| Compound | Theory | Remark | Result |
|---|---|---|---|
| single Mo atom on free-standing ML 1H-WSe$_{2}$ with one empty Se column | HSE06+rVV10 on r2SCAN+rVV10 geometries | not checked against measurements; assumes that the spin changes freely; leaving the opening costs more | barrier to pass through the sheet from where it lands 1.72 eV |
| 1T-HfS$_{2}$ monolayer, free-standing, with one top-side S point vacancy and one Ga atom | r2SCAN+rVV10 | not checked against measurements | barrier to pass through the sheet from where it lands (from above) 2.59 eV; barrier to pass through the sheet from where it lands (from below) 2.14 eV |
| single Hf atom on free-standing graphene with an N-doped divacancy (4 rim C atoms replaced by N) | r2SCAN+rVV10 | not checked against measurements; leaving the opening costs more | barrier to pass through the sheet from where it lands 1.35 eV |
| Na (single atom) / free-standing pristine 1L 1T-SnS$_{2}$ | r2SCAN+rVV10 | not checked against measurements | barrier to pass through the sheet from where it lands 4.02 eV |
| 1T-HfS$_{2}$ monolayer, free-standing, with one top-side S point vacancy and one Sb atom | r2SCAN+rVV10 | not checked against measurements; may not be converged | barrier to pass through the sheet from where it lands (from above) 4.75 eV; barrier to pass through the sheet from where it lands (from below) 1.94 eV |
| single Sn atom on unsupported 1H-phase MoS$_{2}$ monolayer with one Mo atom removed | rev-vdW-DF2 on r2SCAN+rVV10 geometries | not checked against measurements; a trap on the path costs more to leave; leaving the opening costs more | barrier to pass through the sheet from where it lands 0.67 eV |
| one Bi atom on free-standing pristine monolayer GaSe | rev-vdW-DF2 on r2SCAN+rVV10 geometries | not checked against measurements; assumes that the spin changes freely | barrier to pass through the sheet from where it lands 2.05 eV |
| Pt (single atom) / free-standing pristine 1L 1T-HfS$_{2}$ | rev-vdW-DF2 on r2SCAN+rVV10 geometries | not checked against measurements; may not be converged | barrier to pass through the sheet from where it lands 2.15 eV |
| one Fe adatom on free-standing monolayer 1H-MoS$_{2}$ with one Mo replaced by Re | rev-vdW-DF2 on r2SCAN+rVV10 geometries | not checked against measurements | barrier to pass through the sheet from where it lands 1.85 eV |
| one tin atom on an unsupported GaS monolayer with one sulfur vacancy on the upper side | HSE06+rVV10 on r2SCAN+rVV10 geometries | not checked against measurements; from below, a trap on the path costs more to leave; assumes that the spin changes freely | barrier to pass through the sheet from where it lands (from above) 2.63 eV; barrier to pass through the sheet from where it lands (from below) 1.18 eV |
| one Ir atom on a freestanding ML h-BN membrane with a single N-site vacancy (V_N) | rev-vdW-DF2 on r2SCAN+rVV10 geometries | not checked against measurements; leaving the opening costs more | barrier to pass through the sheet from where it lands (from above) 4.05 eV; barrier to pass through the sheet from where it lands (from below) 4.05 eV |
| 1T-HfSe$_{2}$ monolayer, free-standing, with adjacent upper-face and lower-face Se vacancies at minimum separation and one Mn atom | rev-vdW-DF2 on r2SCAN+rVV10 geometries | not checked against measurements; the top is a crossing of two electronic states; the empty opening is metastable; assumes that the spin changes freely | barrier to pass through the sheet from where it lands 1.10 eV |
| one Cr atom on free-standing monolayer h-BN with a Stone-Wales defect | rev-vdW-DF2 on r2SCAN+rVV10 geometries | not checked against measurements; the atom heals the defect; a trap on the path costs more to leave; from below, a trap on the path costs more to leave; the highest hop lies on one face, not in the crossing | barrier to pass through the sheet from where it lands (from above) 0.48 eV; barrier to pass through the sheet from where it lands (from below) 0.60 eV |
| one Ru atom on free-standing monolayer 1H-MoTe2 with one Te vacancy in the upper face | rev-vdW-DF2 on r2SCAN+rVV10 geometries | not checked against measurements; from below, a trap on the path costs more to leave; this method shows no barrier at that structure | barrier to pass through the sheet from where it lands (from below) -0.01 eV |
| one Ag atom on free-standing monolayer 1H-MoSe2 with two neighbouring empty Se columns | rev-vdW-DF2 on r2SCAN+rVV10 geometries | not checked against measurements; leaving the opening costs more | barrier to pass through the sheet from where it lands 1.26 eV; barrier to pass through the sheet from its deepest site 1.49 eV |
| one potassium atom on an unsupported 1H-WS$_{2}$ monolayer with two neighbouring sulfur vacancies on the upper side | rev-vdW-DF2 on r2SCAN+rVV10 geometries | not checked against measurements | barrier to pass through the sheet from where it lands (from above) 9.69 eV; barrier to pass through the sheet from where it lands (from below) 9.81 eV |
| one Pd adatom on free-standing graphene with a V2(H)4 divacancy, i.e. one H bonded to each of the 4 rim atoms | r2SCAN+rVV10 | not checked against measurements | barrier to pass through the sheet from where it lands 1.10 eV |
| single Ag adatom on free-standing monolayer h-BN with a six-atom ring vacancy | r2SCAN+rVV10 | not checked against measurements; the atom falls into the opening, which then holds it; leaving the opening costs more | barrier to pass through the sheet from where it lands 0.00 eV |
| single V atom on freestanding single-vacancy (SV) graphene, one C atom removed | HSE06+rVV10 on r2SCAN+rVV10 geometries | not checked against measurements; leaving the opening costs more | barrier to pass through the sheet from where it lands 3.28 eV |
| lone Re atom on a free-standing graphene membrane with a 21.8° tilt grain boundary consisting of pentagons and heptagons | RPBE on r2SCAN+rVV10 geometries | not checked against measurements; assumes that the spin changes freely | barrier to pass through the sheet from where it lands 2.45 eV |
| one Al atom on a freestanding ML h-BN membrane with a single B-site vacancy (V_B) | HSE06+rVV10 on r2SCAN+rVV10 geometries | not checked against measurements; leaving the opening costs more | barrier to pass through the sheet from where it lands 0.28 eV |
| one Rh atom on free-standing monolayer 1H-MoS2 with one S vacancy in the upper face, at 6% biaxial tension | RPBE on r2SCAN+rVV10 geometries | not checked against measurements; leaving the opening costs more | barrier to pass through the sheet from where it lands (from above) 1.48 eV; barrier to pass through the sheet from where it lands (from below) 1.49 eV |
| single H atom on freestanding pristine hexagonal 2L-SiO$_{2}$ | rev-vdW-DF2 on r2SCAN+rVV10 geometries | r2SCAN+rVV10 missed the one such barrier measured; partly strain, at r2SCAN+rVV10's lattice constant | barrier to pass through the sheet from where it lands 0.05 eV; energy relative to the free atom (at the transition state for passing through) -0.02 eV; barrier to pass through the sheet from its deepest site 0.14 eV; energy relative to ½ H2 (at the transition state for passing through) 2.40 eV |
| one Sc atom on free-standing monolayer 1H-WS2 with one W vacancy | r2SCAN+rVV10 | not checked against measurements; the atom falls into the opening, which then holds it; leaving the opening costs more | barrier to pass through the sheet from where it lands 0.00 eV |
| single Cr atom on free-standing ML 1H-NbS$_{2}$ with one empty S column | rev-vdW-DF2 | not checked against measurements | barrier to pass through the sheet from where it lands 1.76 eV |
| Ti on free-standing pristine 1L h-BN under +2% biaxial strain (tensile) | RPBE on r2SCAN+rVV10 geometries | not checked against measurements; assumes that the spin changes freely | barrier to pass through the sheet from where it lands 4.58 eV |
| single Hf atom on bicrystalline freestanding monolayer h-BN, 21.8° tilt boundary, 5-7 ring structure with B-B bonds | r2SCAN+rVV10 | not checked against measurements; an electronic state is unsure; from below, a trap on the path costs more to leave | barrier to pass through the sheet from where it lands (from above) 2.63 eV; barrier to pass through the sheet from where it lands (from below) 2.36 eV |
| one Cu atom on free-standing monolayer h-BN with a 21.8° tilt boundary of pentagons and heptagons, with B-B bonds | r2SCAN+rVV10 | not checked against measurements | barrier to pass through the sheet from where it lands (from above) 3.19 eV; barrier to pass through the sheet from where it lands (from below) 2.79 eV |
| one Pb atom on free-standing pristine monolayer 1T-SnS2 | r2SCAN+rVV10 | not checked against measurements; may not be converged; the highest hop lies on one face, not in the crossing | barrier to pass through the sheet from where it lands 1.96 eV |
| one Pb atom on free-standing pristine monolayer 1H-WS2 | rev-vdW-DF2 on r2SCAN+rVV10 geometries | not checked against measurements; assumes that the spin changes freely | barrier to pass through the sheet from where it lands 8.11 eV |
| one Cr atom on free-standing monolayer 1H-WSe2 with O in place of one Se of the upper face | HSE06+rVV10 on r2SCAN+rVV10 geometries | not checked against measurements; assumes that the spin changes freely | barrier to pass through the sheet from where it lands (from above) 2.96 eV; barrier to pass through the sheet from where it lands (from below) 2.76 eV |
| single Sb atom on unsupported 1H-phase TaS$_{2}$ monolayer with one Ta atom removed | r2SCAN+rVV10 on rev-vdW-DF2 geometries | not checked against measurements; a trap on the path costs more to leave; leaving the opening costs more; noisy, as this method makes the sheet falsely magnetic | barrier to pass through the sheet from where it lands 1.13 eV |